With HSE06, we obtain for O5 Rb1 Ti2 Tl1 (Cm) an atomic volume of 16.7 A^3/atom.

Calculations on Li59 Nb12 O60 Rh1 (P2/m) with r²SCAN yield a calculated E_gap of 1.85 eV.

With r²SCAN, we obtain for a (001)-oriented ordered Mg0.8Cd0.2O surface (I4/m) an ionization energy of 4.89 eV.

With r²SCAN, we obtain for a (001)-oriented Hf6 N9 Ra2 surface (P-1) a surface energy of 0.25 J/m^2.

Calculations on Cu4 S3 (R-3m) with PBEsol yield a crystal density of 5.40 g/cm3, a signed distance to the hull of all other phases (positive above) of 40 meV/atom and an electronic DOS g(E_F) of 0.39 per eV per atom.

Calculations on B2 C1 Hf1 Mo1 (P-6m2) with r²SCAN yield a net magnetization of 0.00 μ_B/atom.

With r²SCAN, we obtain for Li3Ga3As4O12 (P21212) a shear modulus of 20 GPa and an elastic modulus of 54 GPa.

With r²SCAN, we obtain for a (110)-oriented Au6 Cu6 Y1 surface (Immm) a surface energy of 1.22 J/m^2.

Calculations on Bi17 O34 W3 (P1) with r2SCAN+U yield an atomic volume of 16.2 A^3/atom.

With r²SCAN, we obtain for a (140)-oriented Be1 Se2 Zn1 surface (Pmc21) a surface energy of 0.38 J/m^2.

Calculations on the (013) surface of RhPtGa (Pnma) with RPBE yield a RPBE-calculated carbon adsorption energy ΔE_C* of 2.13 eV.

With r²SCAN, we obtain for C1 Mg1 N2 W2 (P63/mmc) a ΔH_f of -0.78 eV per atom.

With r2SCAN+rVV10, we obtain for a (112)-oriented Bi1 In2 Sn1 surface (P4mm) (remark: perhaps lowered by a distortion) a surface energy of 0.44 J/m^2.

With HSE06, we obtain for B6 Li1 Si1 (Imma) a calculated E_gap of 2.14 eV.

With HSE06, we obtain for Ac2 Fe1 Ga1 O6 (C2/m) a net magnetization of 0.00 μ_B/atom.

With r²SCAN, we obtain for the (10-1) surface of Pt6Al3Ge2Si (P21) a surface energy of 1.60 J/m^2.